| formula | symmetry | case | theory | remark | result |
|---|---|---|---|---|---|
| ScSbTe₃ | #10 | - | LDA | doubtful: the gap is so narrow that the bands may be crossed or inverted | calculated VBM–CBM gap 0.08 eV |
| Ga2Al3Sb5 | C2 | (100) surface, 4.8 Å film | PBEsol | - | γ_surf 0.87 J/m² |